## ZnInAsTe [R3m]
r2SCAN with spin-orbit coupling results
linear spin-splitting coefficient at the conduction band minimum (r2SCAN): 0.751 eV Å
Rashba contribution to the spin texture at the conduction band edge (r2SCAN): 100 %
uniaxial spin fraction at the CB edge (r2SCAN): 50 %
r²SCAN-calculated overall uniaxial share of spin polarisation at the conduction band edge: 50 %
ΔE_valley (VBM, r2SCAN): 0.000 meV